Within r2SCAN, Ir-193 Moessbauer spectrometry of Yb3Ir3Ga8 (Immm, No. 71) is found to have an average Mössbauer isomer shift (IS) referenced to iridium metal of -0.28 mm/s.

Within r2SCAN, Ir-193 Moessbauer spectrometry of V2Ir3Pt3 (Pm, No. 6) is found to have an average Mössbauer isomer shift (IS) referenced to iridium metal of 0.32 mm/s.

Within r2SCAN+rVV10, Ir-193 Moessbauer spectrometry of SrIr (P63/mmc, No. 194) is found to have an average Mössbauer isomer shift (IS) referenced to iridium metal of 2.38 mm/s.

Within r2SCAN, Ir-193 Moessbauer spectrometry of Ba4FeIr2O10 (Cmc21, No. 36) is found to have an average Mössbauer isomer shift (IS) referenced to iridium metal of -0.38 mm/s.